First-principles data

monoclinic hafnia, technetium on the hafnium site, charge -2, spin 1/2, about C1 symmetry, nucleus: Hf with 7 O at 2.03 to 2.27 Å, 3.13 Å from the atom with the most spin; HSE06 (remark: hardly checked against measurements for such a metal; the isotropic part lacks core polarization); principal ¹⁷⁷Hf hyperfine value (smallest in size): 10.3 MHz; principal ¹⁷⁷Hf hyperfine value (middle in size): 10.7 MHz; principal ¹⁷⁷Hf hyperfine value (largest in size): 10.9 MHz